Simulation summary

crystal	symmetry	system	method	remark	result
ZrPd	Cmcm	r2SCAN structure, axes a < c < b	GGA-PBEsol	the lattice has imaginary phonons at 295 K in one or more functionals	mean Fermi velocity vF 4.02 ×10⁵ m/s
gas-phase ligand-exchange reaction Ni(CH2CHCH2)2 + Zn(C2H5)2 → Ni(CH2CHCH2)(C2H5) + Zn(CH2CHCH2)(C2H5)	-	-	PW6B95-D3(BJ)//ωB97X-D3(BJ)	not checked against measurements; the saddle lies below the separated products	activation enthalpy ΔH‡ at 298 K for the singlet pathway from isolated reactants 12.3 kJ/mol
AlRu	Pm-3m, No. 221	Ni_Ru center	PBEsol on r2SCAN geometries	not checked against measurements	solution energy of Ni relative to bulk Ni and bulk Ru -0.32 eV
AlCo	Pm-3m, No. 221	V_Co–C complex	r2SCAN+rVV10 on rescaled r2SCAN geometries	not checked against measurements; run without spin, though r2SCAN would give the crystal moments	base-10 logarithm of the number of vacancies per host atom needed to bind half of the carbon atoms at 100 °C -7.3; base-10 logarithm of the number of vacancies per host atom needed to bind half of the carbon atoms at 400 °C -4.5; base-10 logarithm of the number of vacancies per host atom needed to bind half of the carbon atoms at 800 °C -3.2
surface step CH3NC(CH3)NCH2O* + O* → CH3NC(CH3)NCHO* + OH* on the (111) face of copper	-	-	rev-vdW-DF2	-	C–H distance in the transition state, breaking bond 1.32 Å; H–O distance in the transition state, forming bond 1.33 Å; imaginary frequency of the transition state (magnitude, rigid slab) 1479 cm⁻¹; q_ads(TS), net Bader charge -1.62 e; ZPE correction to the forward barrier -0.15 eV
gaseous c-C4H8	-	name: cyclobutane	ωB97M-V//ωB97X-D3(BJ)	-	C 2p component of the MO emptied upon vertical ionization 80 %; H 1s component of the MO emptied upon vertical ionization 17 %; r_rms of the orbital vacated on vertical ionisation 1.6 Å
NH2 surface species on NiSi(010) with Ni and Si in the outermost layer (axis lengths b < a < c)	-	-	rev-vdW-DF2	this method missed its lab check	reaction energy of formation from gaseous NH3 and gaseous H2 -0.97 eV
Ag	Fm-3m	Fe on Ag's site at the intrinsic stacking fault on (111)	PBEsol on r2SCAN geometries	not checked against measurements	ΔE_seg (site adjacent to the fault plane, nearest position, negative = segregation favored) 0.048 eV; segregation energy at the lowest-energy site near the fault (negative = bound) 0.008 eV
fluorinated monoclinic ZrO2(-111), with 18.0 F per nm²	-	reaction Zr(acac)3* + F* + Hacac(g) → Zr(acac)4* + HF(g) at a top Zr atom (originally bonded to already come out onto the surface, 6.4 Å from its site, and has 6 F), in a rebuilt form of the surface, 1.33 nm² cell	RPBE//r2SCAN+rVV10	not checked against measurements; a state may be metastable; crowded by its periodic images; includes a rearrangement of the surface; the surface has many rebuilt forms, and lower ones may exist; the surface is metastable, as it has a lower form	ligand-uptake reaction energy 1.24 eV
HfCp(NMe2)3 adsorbed on Ru(0001), with a quarter layer of O in hcp hollows (2×2)	-	intact molecule, surface coverage 0.99 nm^-2	rev-vdW-DF2	-	length of the shortest adsorbate-to-surface Hf-O bond 2.19 Å
amorphous InGaZnO4 containing an H_i defect	-	168-atom supercell, sample 1, EF at the CBM, referenced to ½H2	HSE06 (relaxed in HSE06)	a learned potential made the glass; the activation energy is too high, to judge by measurements; the highest saddle's energy is only estimated	formation energy of the most stable site plus percolation barrier for migration, charge +1 0.40 eV
a-InGaZnO (In:Ga:Zn = 4:2:3)	-	Zn atom (bonded to 4 O; 3.49 Å from the defect) at an O vacancy holding one H (charge -1; as H on metal; the missing O was bonded to 3 In; nearest metals In at 1.4 Å, In at 2.1 Å, In at 2.3 Å, Zn at 2.9 Å and Zn at 3.3 Å)	r²SCAN	not checked against measurements; a learned potential made the glass; it may ionize in a larger cell; metals trap two of the electrons, and in HSE06 such forms are almost never as stable as charge +1; without the cell's charged background, about 0.2 eV higher per unit of positive charge; with the core hole its sign may differ	initial-state Zn 1s binding energy relative to the average for zinc in the defect-free film 0.10 eV; Zn 1s binding energy shift without final-state effects, relative to the same atom in the absence of the defect -0.07 eV
an α-In2Se3-type monolayer of Ga2S3	-	uniform polarization reversal at fixed lattice, starting with the fourfold metal below and sixfold above, s is the path length over all atoms	r2SCAN+rVV10	not checked against measurements	energy relative to the start at s = 0.3 Å 8.0 meV per 5-atom cell; energy relative to the start at s = 0.6 Å 24.7 meV per 5-atom cell; energy relative to the start at s = 0.89 Å 49.5 meV per 5-atom cell; energy relative to the start at s = 1.18 Å 72.5 meV per 5-atom cell; energy relative to the start at s = 1.46 Å 87.0 meV per 5-atom cell; energy relative to the start at s = 1.73 Å 92.3 meV per 5-atom cell
bare Si(100), with buckled dimers (p(2×2))	-	O atom (bonded to C; 4.3 Å above the adsorbate-free surface's top heavy atom; one of 3 alike) of intact adsorbed W(CO)6, coverage 0.85 per nm²	r2SCAN ΔSCF on r2SCAN+rVV10 geometries	its lab check passed, but had no case like this; at best metastable, as a reacted form is lower; less sure, as electrons probably drifted into a level that the hole pulls down	O 1s XPS peak position on a binding-energy scale zeroed at the adsorbate-free surface's vacuum level and calibrated with one measured line 538.56 eV
Ti on Mo's site beside O on S's site in free-standing monolayer 2H-MoS2	-	-	HSE	a lower bound, as the guest's own compounds aren't counted; not checked against measurements	E_form (neutral, Mo-rich, Ti ref. hcp Ti, O ref. O2 gas) -2.92 eV; E_form (neutral, S-rich, Ti ref. hcp Ti, O ref. O2 gas) -4.38 eV
m-HfO2	-	F_O–N_O center, charge +1, spin 1/2, on the O site with 3 Hf at a mean 2.08 Å and the O site with 3 Hf at a mean 2.08 Å, about C1 symmetry, nucleus: N with 3 Hf at 2.10 to 2.18 Å, part of the defect and with the most spin	r2SCAN on HSE06 geometries	this charge is never the stable one	¹⁴N nuclear quadrupole coupling constant 6.53 MHz; net unpaired spin inside the atomic Voronoi polyhedron 0.826 electrons
bare (110)-oriented molybdenum surface	-	ordered monolayer of the thiol C12H26S (R-SH → RS* + ½ H2, R = dodecyl), molecules packed at 4.09 per nm², 2 to a cell	optB88-vdW on rev-vdW-DF2 geometries	not checked against measurements	reaction energy per molecule relative to the uncoated surface and gas-phase molecules (negative = favorable) -3.74 eV
α-cristobalite SiO2(101) with 4.9 single silanols per nm²	-	etch step (*NH)3SiF + HF(g) → (*NH)2SiF2 + *NH2 (HF breaking the Si-N back bond; NH in place of three of the site's O neighbours), 1.63 nm² cell	ωB97M-V//r2SCAN+rVV10 with a CCSD(T) cluster correction	not checked against measurements	pre-reaction adsorption energy, negative for a bound state -0.61 eV; ΔE_rxn (separated reactants → product) -0.48 eV
PtSi	Pnma, No. 62	isolated [010] nanowire with a diameter of 0.86 nm, made, 14 atoms/cell, cell formula Pt7Si7	RPBE on rescaled r2SCAN geometries	partly reconstructed from the ideal cut	electronic density of states at the Fermi energy, N(EF) 0.388 states/(eV atom)
the reaction Si(CH3)(OH)* → SiCH3* + OH* on W(110)	-	-	rev-vdW-DF2	-	Si–O distance in the transition state, breaking bond 2.31 Å; imaginary frequency of the transition state (magnitude, rigid slab) 171 cm⁻¹; q_ads(TS), net Bader charge -0.50 e; ZPE correction to the forward barrier -0.03 eV
amorphous In-Ga oxide (In:Ga = 3:1)	-	O atom (bonded to 4 In; 3.55 Å from the defect) at interstitial H (charge +1; as a hydroxyl; nearest metals Ga at 2.4 Å, In at 2.5 Å, Ga at 2.5 Å, In at 2.5 Å and In at 2.6 Å)	r²SCAN	not checked against measurements; a learned potential made the glass; the structure isn't a minimum in HSE06; without the cell's charged background, about 0.2 eV higher per unit of positive charge; with the core hole its sign may differ	initial-state O 1s binding energy relative to the average for oxygen in the defect-free film 0.29 eV; O 1s binding energy shift without final-state effects, relative to the same atom in the absence of the defect 0.10 eV
near-interface O vacancy with added NH, for a-Al2O3 on a-In3GaZn2O8	-	0.4 Å deep in a-Al2O3, measured from interface 1	HSE	one site in one model; not checked against measurements	EB vs. free NH radical, positive if bound, constant charge 0 6.07 eV
LuAl3	Pm-3m, No. 221	Vac_Lu center	RPBE + transition-state theory with r2SCAN vibrations	the same calculation in r2SCAN missed its lab check on diffusion in compounds; a lower path may exist	base-10 logarithm of the defect diffusivity in cm²/s at 300 °C -26.3
a-InGaZnO (In:Ga:Zn = 3:1:1)	-	O atom (bonded to 4 In; 3.75 Å from the defect) at interstitial H (charge +1; as a hydroxyl; nearest metals In at 2.5 Å, Ga at 2.6 Å, In at 2.7 Å, In at 2.7 Å and In at 2.8 Å)	r²SCAN	such values missed their lab check; a learned potential made the glass	¹⁷O C_Q -1.97 MHz; asymmetry parameter η of the electric field gradient tensor 0.66
gas-phase reaction Al(acac)I2 → Al(CH3C(O)CHC(CH2)O)I2 + H	-	acac: acetylacetonate	CCSD(T)//PBE0-D3(BJ)	not checked against measurements	reaction enthalpy at 298 K 393.9 kJ/mol
TiO2 (rutile)	-	(110) film clamped to the lattice of WO2, space group Imma	DD-PBE0 on r2SCAN+rVV10 geometries	not checked against measurements	calculated Eg 3.41 eV
Mg-substituted m-phase ZrO2 (P21/c) with a Mg cation fraction of 3.12% and a compensating O-vacancy fraction of 1.56%	-	epitaxially strained to the (111) plane of the polar phase at +2% biaxial strain, in its own lowest-energy orientation, single Zr31MgO63 SQS	r²SCAN	not checked against measurements	short lattice constant of the pseudocubic cell 4.990 Å; intermediate pseudocubic lattice parameter 5.156 Å; longest pseudocubic axis 5.340 Å
WC	P-6m2, No. 187	solute Ag atoms, rich limits from the elemental reference phases or the onset of spontaneous vacancy formation, neglecting secondary compound phases	PBEsol on r2SCAN geometries	the same calculation in r2SCAN missed its lab check; this route is in doubt	equilibrium activation energy for diffusion by the C vacancy mechanism, relative to its most stable site (W-rich limit) 8.78 eV; C-rich equilibrium activation enthalpy of diffusion via V_C, with its most stable site as the zero of energy 10.26 eV
sublimation In3(C2H6Sb)3(Me)6(s) → In3(C2H6Sb)3(Me)6(g) (C2H6Sb has SMILES [CH3][Sb-][CH3])	-	P21/c molecular crystal with 4 formula units in the primitive unit cell	rev-vdW-DF2	this method missed its lab check on differences between like compounds; this functional's sublimation energies depend on the pseudopotentials	ΔE_sub (static, no vibrations) 153.8 kJ/mol; Δ_subH at 298 K 149.7 kJ/mol; cohesive energy of the crystal relative to unrelaxed molecules 178.3 kJ/mol; intramolecular energy change on going from the crystal conformation to the relaxed gas-phase conformation -24.5 kJ/mol
4H-SiC	P63mc	interstitial Ti, 4H polytype, charge +2, spin 1, about C3v symmetry, nucleus: Si with 4 C at 1.84 to 1.97 Å and 1 Ti at 2.52 Å, 2.52 Å from the atom with the most spin, mean of 3 alike	r2SCAN on HSE06 geometries	-	net unpaired spin inside the atomic Voronoi polyhedron 0.026 electrons
bare Co(0001)	-	C atom (in C2H5S; bonded to 3 H and C) of reacted EtSH (split into C2H5S (on Co) and H (on Co)), coverage 1.19 per nm²	r2SCAN ΔSCF on r2SCAN+rVV10 geometries	not checked against measurements; other products may be lower	initial-state part of the C 1s shift (relative to C bonded to 3 H and C in gaseous EtSH, after adding the adsorbate-free surface's work function) 1.04 eV
Y2O3 (amorphous)	-	reaction Y-O + H2O → Y-OH + H-O of one molecule with one Y-O bond, single reaction site picked for a low TS: breaking bond 2.32 Å, first shell of attacked Y 6 O, first shell of leaving O 3 Y, angles to the bond at leaving atom 96° and 131°	r2SCAN+rVV10	this method missed its lab check on reaction energies; a learned potential made the glass; other bonds change too; the search is unsure in glasses with a metal; the molecule falls apart with no barrier	ΔGr (T = 25 °C, pi = 1 bar for every gas) -0.82 eV; ΔGr (T = 400 °C, pi = 1 bar for every gas) -0.17 eV; ΔGr (T = 900 °C, pi = 1 bar for every gas) 0.66 eV